Computed values

Compound  Space group  System  Functional  Result
beta-MgCl2  P-3m1  at 300 K  r2SCAN+rVV10  phonon thermal conductivity 7.5 W/mK; lattice thermal conductivity κ_pure of isotopically pure material 7.7 W/mK; lattice thermal conductivity at a grain size of 100 nm 5.8 W/mK; lattice thermal diffusivity αL 4.4 mm²/s; constant-volume heat capacity 1.71 MJ/(m³ K); heat-capacity-weighted phonon–phonon linewidth in per cent of frequency 2.1
hexagonal gallium phosphide  -  -  r2SCAN meta-GGA  slope of the CB edge energy vs. temperature at T = 300 K in a fixed cell -0.21 meV/K; fixed-lattice zero-point renormalisation of the conduction band edge -36 meV; phonon-induced CBM shift at T = 300 K in a fixed cell -78 meV